With r2SCAN with HSE06 band edges, we obtain for the oxygen self-interstitial in Na2BeB2O5 in C2/c (at the chemical potential limit most favorable to the defect) a ΔH_f (E_F = E_VBM + E_g/2) of 2.16 eV.